DFT results

Ti₃Al₅ (space group Cmmm) by r²SCAN => electron-phonon mass enhancement parameter λ 0.269, electronic MFP λ_e (T = 300 K) 6.718 nm
In₄BAs₅ (space group R3m), with the lattice vectors of Ga₄BAs₅ by r²SCAN => electronic density of states near the Fermi level (within about 0.2 eV) 0.039 states/eV per atom
In2Ga3As2Sb3 (space group R3m) by AM05 => calculated E_g 0.00 eV
Cd2GeSiAs4 (space group I-4) by GGA-PBEsol => bulk modulus K 64 GPa
Cd₄SnSb (space group P4/mmm), with the lattice vectors of Mg₄SnSb by GGA-PBEsol => c-axis resistivity–mean free path product 15.28 10⁻¹⁶ Ω m²
W3MoS5Se3 (space group P3m1), +1.6% uniaxial strain along [11-20], other dimensions held by r2SCAN+D3(BJ) => strain-induced change in total energy 3.342 meV per atom, uniaxial stress σ (positive in tension) 3.478 GPa
2H-tantalum diselenide (space group P6₃/mmc), strained +3.38% in shear between [11̄00] and [0001] by r2SCAN+D3(BJ) (remark: without LO-TO splitting) => highest Γ-point phonon frequency 267 cm^-1
NaLiH₄O₂BrI (space group Pm) by r2SCAN+D3(BJ) => atomic volume 15.4 Å3/atom